Crystal; Symmetry; Theory; Orientationally averaged effective hole mass (harmonic average) [m_0]
Na3Ba3PBi2; P-62m, No. 189; r2SCAN; 0.263